MnSb2S4 in P-1 / PBEsol+DMFT (remark: not the ground state) / long-time d-shell moment in the paramagnet (maximum over sites) 4.763 μB / highest instantaneous on-site magnetic moment of the d electrons 4.788 μB
(110) VPtGa surface in I4mm, 3.9 Å slab / PBEsol+DMFT / long-time d-shell moment in the paramagnet (maximum over sites) 1.082 μB / highest instantaneous on-site magnetic moment of the d electrons 2.207 μB / mass enhancement factor 1.951
chalcopyrite AgAlTe2, Ti_Al, on 1 of 8 sublattice sites / PBEsol+DMFT / long-time d-shell moment in the paramagnet (maximum over sites) 1.105 μB / highest instantaneous on-site magnetic moment of the d electrons 1.655 μB
IrAl3 in P63/mmc, Mo substituting for Ir, 12.5% Mo / PBEsol+DMFT / long-time d-shell moment in the paramagnet (maximum over sites) 0.066 μB / highest instantaneous on-site magnetic moment of the d electrons 1.645 μB
VSe2 in Cmcm / PBEsol+DMFT / long-time d-shell moment in the paramagnet (maximum over sites) 0.661 μB / highest instantaneous on-site magnetic moment of the d electrons 1.897 μB / mass enhancement factor 1.721
Ir5Rh4 in I4/mmm / PBEsol+DMFT / long-time d-shell moment in the paramagnet (maximum over sites) 0.075 μB / highest instantaneous on-site magnetic moment of the d electrons 1.288 μB / mass enhancement factor 1.070
IrNi4 in I4/m, (110) surface, 11.9 Å film / PBEsol+DMFT / long-time d-shell moment in the paramagnet (maximum over sites) 0.437 μB / highest instantaneous on-site magnetic moment of the d electrons 1.059 μB / mass enhancement factor 1.737
SrMn2F6 in P-31m, Li_i^0, supercell of 27 atoms / PBEsol+DMFT / long-time d-shell moment in the paramagnet (maximum over sites) 4.926 μB / highest instantaneous on-site magnetic moment of the d electrons 4.933 μB
CoNi2Al3 in P4/mmm, Co_Al^0 (site 2 of 3), supercell of 48 atoms / PBEsol+DMFT / long-time d-shell moment in the paramagnet (maximum over sites) 1.444 μB / highest instantaneous on-site magnetic moment of the d electrons 1.772 μB
VNi6Si in P4/mmm / PBEsol+DMFT / long-time d-shell moment in the paramagnet (maximum over sites) 0.356 μB / highest instantaneous on-site magnetic moment of the d electrons 1.891 μB
(001) FePd3Au surface in C2/c, 6.7 Å slab / PBEsol+DMFT / long-time d-shell moment in the paramagnet (maximum over sites) 3.067 μB / highest instantaneous on-site magnetic moment of the d electrons 3.146 μB
Ti4FeNi in Cmmm, (010) surface, 14.3 Å film / PBEsol+DMFT / long-time d-shell moment in the paramagnet (maximum over sites) 0.453 μB / highest instantaneous on-site magnetic moment of the d electrons 1.753 μB / mass enhancement factor 1.360
(010) Mg5VO6 surface in C2/m, 9.0 Å slab / PBEsol+DMFT / long-time d-shell moment in the paramagnet (maximum over sites) 2.905 μB / highest instantaneous on-site magnetic moment of the d electrons 3.000 μB
BaYMn4P4 in P4/mmm, Sb_P (4-fold site), on 1 of 16 sublattice sites / PBEsol+DMFT / long-time d-shell moment in the paramagnet (maximum over sites) 2.068 μB / highest instantaneous on-site magnetic moment of the d electrons 2.677 μB
Ba2PbRuO6 in I4/m / PBEsol+DMFT / long-time d-shell moment in the paramagnet (maximum over sites) 2.557 μB / highest instantaneous on-site magnetic moment of the d electrons 2.850 μB
Nb4N5 in I4/m / PBEsol+DMFT / long-time d-shell moment in the paramagnet (maximum over sites) 0.089 μB / highest instantaneous on-site magnetic moment of the d electrons 1.550 μB